Simulation summary

We ran DFT (r2SCAN) on orthorhombic NbGaGe (#63) and found that its average interband contribution to Im(ε) in the 800–2500 nm range is 19.

When monoclinic PdCuAg (#12) is calculated with DFT (r2SCAN), the worst-axis ρ_0λ is 11.0 ×10⁻¹⁶ Ω m².